DFT results

Compound & Space group & Functional & Formation energy [eV atom⁻¹] & observed \\
\hline
Zr₂SiSb₃ & P4̄m2 & r2SCAN meta-GGA & -0.63 & - \\
LaScGa & P4/nmm & r2SCAN+rVV10 & -0.54 & - \\
La₂In₃Sn₃ & Pmmm & r2SCAN meta-GGA & -0.60 & - \\
AgAlP₂S₆ & C2 & r2SCAN+rVV10 & -0.54 & - \\
Zr₂MoIn & P4/mmm & r2SCAN meta-GGA & -0.28 & - \\
AgCu₃In₄Te₈ & P1 & r2SCAN+rVV10 & -0.33 & - \\
Nb2Sn & I4/mmm & r2SCAN meta-GGA & -0.19 & - \\
Cd₃Te₂Se & Cc & HSE06+D3 & -0.54 & - \\
two-layer pseudowollastonite (CaSiO₃) & - & r2SCAN meta-GGA & -3.26 & formation enthalpy -1630.7 kJ/mol (α, 298 K) \\
Sr₂As₂O₇ & P1̄ & r2SCAN meta-GGA & -2.29 & - \\
Zr₃PbC & Pnma & r2SCAN meta-GGA & -0.55 & - \\
CuZn₃InS₅ & P1 & r2SCAN meta-GGA & -0.84 & - \\